Calculated properties

rev-vdW-DF2//r2SCAN+rVV10 run on InMe3 adsorbed on InP(100)-(2×2), ending in P dimers with one H each, non-dissociative adsorption, θ = 0.72 nm⁻² (remark: not checked against measurements; at best metastable, as a reacted form is lower in r2SCAN+rVV10) finished: E_slab+ads − E_slab − E_ads,free = -0.85 eV
r2SCAN+rVV10//rev-vdW-DF2 run on SiH3CH3 adsorbate on the Si termination of CoSi2(111) with an existing CH3 adlayer (5.4 CH3 nm⁻²), slab cell with a surface area of 1.12 nm² (remark: the same calculation in rev-vdW-DF2 missed its lab check on clean surfaces; the surface itself rearranges) finished: chemisorption or physisorption energy (negative if bound) = -0.30 eV, adsorption energy relative to that on the clean surface (positive = destabilized) = -0.03 eV
rev-vdW-DF2//r2SCAN+rVV10 run on hydroxylated bixbyite Y2O3(111) (3.1 bridging OH per nm²) with adsorbed ClF3, non-dissociative adsorption, θ = 0.52 nm⁻² (remark: not checked against measurements; at best metastable, as a reacted form is lower in r2SCAN+rVV10) finished: E_slab+ads − E_slab − E_ads,free = -2.32 eV
optB88-vdW//rev-vdW-DF2 run on IrCl(CO)3 adsorbed on NH-precovered Ir(111) with 5.8 NH per nm², slab cell with a surface area of 1.03 nm² (remark: the same calculation in rev-vdW-DF2 missed its lab check on clean surfaces; a bond is so stretched that an adsorbate may be little more than its pieces; the layer rearranges into a higher form than its reference, and a lower one may exist) finished: chemisorption or physisorption energy (negative if bound) = -2.78 eV
RPBE//rev-vdW-DF2 run on Rh(hfac)(CO)2 adsorbed on Rh(111) precovered with 0.6 hfac per nm², 1.57 nm² cell, hfac: hexafluoroacetylacetonate (remark: the same calculation in rev-vdW-DF2 missed its lab check on clean surfaces) finished: chemisorption or physisorption energy (negative if bound) = 0.05 eV, adsorption energy relative to that on the clean surface (positive = destabilized) = 0.46 eV
r2SCAN+rVV10 run on Zr(NEtMe)4 adsorbed on chlorinated rutile TiO2(110), with 2.6 terminal Cl and 2.6 bridging Cl per nm², non-dissociative adsorption, θ = 0.44 nm⁻² (remark: not checked against measurements; the gap nearly closes, so it's sensitive to the cell and method; depends on the slab's thickness) finished: E_slab+ads − E_slab − E_ads,free = -1.74 eV
r2SCAN+rVV10 run on octafluorocyclobutane adsorbed on chlorinated monoclinic HfO2(-111), with 2.3 terminal Cl and 6.9 bridging Cl per nm², coverage 0.76 per nm², intact (remark: not checked against measurements) finished: E_slab+ads − E_slab − E_ads,free = -0.36 eV
RPBE-D3//r2SCAN+rVV10 run on atomic N adsorbed on GaN(10-10), with one F on each top Ga and one H on each top N, θ = 1.01 nm⁻² (remark: not checked against measurements; at best metastable, as a reacted form is lower in r2SCAN+rVV10; a bond of the surface opens) finished: E_slab+ads − E_slab − E_ads,free = -1.08 eV, Ead referenced to 0.5 N2 = 3.97 eV
vdW-DF2 run on C2H6 adsorbed on the clean Cu(100) surface, non-dissociative adsorption, θ = 0.99 nm⁻² (remark: the same calculation in r2SCAN+rVV10 missed its lab check) finished: E_slab+ads − E_slab − E_ads,free = -0.20 eV
HSE06-D3//r2SCAN+rVV10 run on Si(OEt)4 adsorbed on Si(111), with one Cl on each top Si atom, coverage 0.87 per nm², intact (remark: not checked against measurements) finished: E_slab+ads − E_slab − E_ads,free = -0.67 eV
RPBE//rev-vdW-DF2 run on Ru(CO)4 on I-precovered (4.1 I/nm²) Ru/Si-terminated CsCl-type RuSi(110), slab cell with a surface area of 0.97 nm² (remark: the same calculation in rev-vdW-DF2 missed its lab check on clean surfaces) finished: chemisorption or physisorption energy (negative if bound) = -0.08 eV
rev-vdW-DF2 run on SiH3N(CH3)2 adsorbed on Ni/Si-terminated NiSi(111) precovered with 1.9 acac per nm², 1.54 nm² cell, acac: acetylacetonate (remark: this method missed its lab check on clean surfaces; an adsorbed state may be short-lived) finished: chemisorption or physisorption energy (negative if bound) = -0.48 eV
rev-vdW-DF2 run on ring adsorbate cyclo[CH2CH2CH2CH2CH2CH2CHCH] on η2-CuAl(001) (Al/Cu-terminated, b < c < a) (remark: this method missed its lab check) finished: chemisorption or physisorption energy (negative if bound) = -1.38 eV, formation energy relative to CH4(g) and H2(g) = 5.48 eV
rev-vdW-DF2//r2SCAN+rVV10 run on TaCl5 on the clean wurtzite ZnO(10-10) surface, non-dissociative adsorption, θ = 0.75 nm⁻² (remark: not checked against measurements; at best metastable, as a reacted form is lower in r2SCAN+rVV10; a bond of the surface opens) finished: E_slab+ads − E_slab − E_ads,free = -3.37 eV
rev-vdW-DF2//r2SCAN+rVV10 run on adsorption structure of MoCl5 on bare, non-hydroxylated β-Ga2O3(010), non-dissociative adsorption, θ = 0.73 nm⁻² (remark: not checked against measurements; partly dissociated, with a bond stretched by over 18%; the gap nearly closes, so it's sensitive to the cell and method; the surface is metastable, as it has a lower form; at best metastable, as a reacted form is lower in r2SCAN+rVV10; a bond of the surface opens) finished: E_slab+ads − E_slab − E_ads,free = -3.27 eV
rev-vdW-DF2 run on CO on F-terminated TiN(111), with a full F layer occupying the next N layer's sites, non-dissociative adsorption, θ = 1.08 nm⁻² (remark: not checked against measurements; an idealized termination; a bond of the surface opens) finished: E_slab+ads − E_slab − E_ads,free = 0.40 eV
r2SCAN+rVV10 run on hydroxylated bixbyite In2O3(111) (3.4 bridging OH per nm²) with adsorbed SiH3(NiPr2), non-dissociative adsorption, θ = 0.56 nm⁻² (remark: not checked against measurements; at best metastable, as a reacted form is lower in r2SCAN+rVV10; a bond of the surface opens) finished: E_slab+ads − E_slab − E_ads,free = -1.10 eV
r2SCAN+rVV10 run on HI adsorbed on bare monoclinic ZrO2(-111), coverage 0.75 per nm², intact (remark: not checked against measurements; at best metastable, as a reacted form is lower in r2SCAN+rVV10) finished: E_slab+ads − E_slab − E_ads,free = -0.53 eV
RPBE-D3//r2SCAN+rVV10 run on Si2Cl6 adsorption on Si0.5Ge0.5(100), each dimer OH-terminated at Si and H-terminated at Ge, in an alternating (zigzag) arrangement along the row, non-dissociative adsorption, θ = 0.82 nm⁻² (remark: not checked against measurements; one random arrangement of the alloy) finished: E_slab+ads − E_slab − E_ads,free = -0.53 eV
optB88-vdW//rev-vdW-DF2 run on SiH4 adsorbate on the Si termination of NbSi2(10-12) with an existing CH3 adlayer (7.8 CH3 nm⁻²), slab cell with a surface area of 1.53 nm² (remark: the same calculation in rev-vdW-DF2 missed its lab check on clean surfaces; the surface itself rearranges; the layer rearranges into a higher form than its reference, and a lower one may exist; may include a further rebuilding of the surface) finished: chemisorption or physisorption energy (negative if bound) = -0.05 eV
rev-vdW-DF2//r2SCAN+rVV10 run on CF2 on the clean diamond(100)-(2×1) surface with symmetric dimers, non-dissociative adsorption, θ = 0.99 nm⁻² (remark: the same calculation in r2SCAN+rVV10 missed its lab check) finished: E_slab+ads − E_slab − E_ads,free = -3.47 eV
ωB97M-V//r2SCAN+rVV10 run on NH2 adsorbate on α-quartz SiO2(0001) with 9.7 F atoms nm⁻², non-dissociative adsorption, θ = 0.70 nm⁻² (remark: not checked against measurements) finished: E_slab+ads − E_slab − E_ads,free = -0.37 eV
RPBE//rev-vdW-DF2 run on Ru(Me-amd)2(CO)2 adsorbed on Al-terminated RuAl(100) precovered with 1.9 CH3CH(CH2)CH3 per nm², 1.61 nm² cell, Me-amd: N,N'-dimethylacetamidinate (remark: the same calculation in rev-vdW-DF2 missed its lab check on clean surfaces) finished: chemisorption or physisorption energy (negative if bound) = 0.32 eV, adsorption energy relative to that on the clean surface (positive = destabilized) = 0.39 eV
r2SCAN+rVV10 run on hexafluorobutadiene adsorbed on fluorinated rutile SnO2(110), with 4.7 terminal F and 4.7 bridging F per nm², non-dissociative adsorption, θ = 0.78 nm⁻² (remark: not checked against measurements; the gap nearly closes, so it's sensitive to the cell and method; depends on the slab's thickness) finished: E_slab+ads − E_slab − E_ads,free = -0.77 eV